DFT results

GGA-PBEsol run on antifluorite Ca2Ge finished: heat of formation = -0.61 eV per atom
GGA-PBE run on NiZnInAs (P3m1) finished: heat of formation = -0.12 eV per atom